Calculated properties

Formula & System & Theory & Surface energy [J/m2] \\
\hline
half-Heusler ZrIrAs (110) & thickness t = 4.3 Å & DFT (PBEsol) & 1.8 \\